Simulation summary

Q: What does PET-OMat-S (machine-learned potential) give for Sn2CGe (P6_3mc) (remark: without LO-TO splitting)?
A: The highest phonon wavenumber at q = 0 (without LO–TO splitting) is 498 cm^-1.

Task: estimate the PET-MAD-S 1.6 (machine-learned potential) result for Ru3ThB2 (P6/mmm).
Answer: G_VRH 114.7 GPa, VRH-averaged elastic modulus E 293.9 GPa, elastic modulus C11 403.4 GPa, elastic modulus C12 196.4 GPa, elastic modulus C13 86.28 GPa and elastic modulus C33 468.8 GPa